When ordered Si0.5Sn0.5 in No. 186 is calculated with GFN1-xTB (tight binding), the energy relative to the P3m1 structure is 100.5 meV/atom.